Simulation summary

According to r2SCAN meta-GGA, the Y-Rh-Cu-Ga compound YRh4CuGa2 (P4/mmm, #123) has a colour CIELAB (L*) of 78, a colour CIELAB (a*) of -4, a colour CIELAB (b*) of 4 and a colour CIELAB (C*) of 6. At the r2SCAN meta-GGA level, La2Au3Si3 (lanthanum gold silicide) (Pmmn, #59) shows a colour CIELAB (L*) of 75, a colour CIELAB (a*) of 0.00, a colour CIELAB (b*) of 4 and a colour CIELAB (C*) of 4. At the r2SCAN meta-GGA level, Y5Ga2Sn2 (Cmce) shows a colour CIELAB (L*) of 71, a colour CIELAB (a*) of 5, a colour CIELAB (b*) of 7 and a colour CIELAB (C*) of 8. At the r2SCAN meta-GGA level, the Dy-Cd compound DyCd3 (Cmcm, #63) shows a colour CIELAB (L*) of 81, a colour CIELAB (a*) of 1, a colour CIELAB (b*) of 6 and a colour CIELAB (C*) of 6. According to r²SCAN+rVV10, AgTe2Se4 (P-1, #2) has a colour CIELAB (L*) of 80, a colour CIELAB (a*) of -2, a colour CIELAB (b*) of -2 and a colour CIELAB (C*) of 3. According to r2SCAN meta-GGA, MgNi2P (magnesium nickel phosphide) (Pnma, #62) has a colour CIELAB (L*) of 75, a colour CIELAB (a*) of 1, a colour CIELAB (b*) of 5 and a colour CIELAB (C*) of 5. According to r2SCAN meta-GGA, the Lu-Zn compound Lu2Zn17 (R-3m, #166) has a colour CIELAB (L*) of 82, a colour CIELAB (a*) of 1, a colour CIELAB (b*) of -6 and a colour CIELAB (C*) of 6. At the r2SCAN meta-GGA level, the Ni-Zn-Al compound Ni4ZnAl3 (P4/mmm, #123) shows a colour CIELAB (L*) of 70, a colour CIELAB (a*) of 6, a colour CIELAB (b*) of 1 and a colour CIELAB (C*) of 6.